Computed values

[BEEF-vdW on rev-vdW-DF2 geometries] adsorbate-free AlN(10-10), ordered monolayer of the phosphonic acid C2H7O3P (R-PO(OH)2 → RPO3H* + H*, R = ethyl, H* on a surface anion), packing density 4.32 molecules/nm², 2 per supercell (remark: this kind of calculation missed its lab check; such changes were mostly too negative; protons moved, so the layer isn't quite the equation's product; the molecules pull a cation off the surface, and may etch it): surface-dipole contribution to the work function change on coating (vacuum-level step, no band bending) = -0.52 eV
[DD-PBE0 on HSE06 geometries] baddeleyite (zirconia), substitutional niobium on the zirconium site paired with an oxygen-site vacancy, charge +2, spin 1/2, on the O site with 3 Zr at a mean 2.09 Å, about C1 symmetry, nucleus: Nb with 6 O at 1.93 to 2.24 Å, part of the defect and with the most spin (remark: transition-metal guests' couplings missed their lab check; much of the isotropic part may be the PAW potential's error; the PAW potential put a test molecule's isotropic part far off; the orbital term is left out, and may be large): isotropic hyperfine parameter a(⁹³Nb) = 104 MHz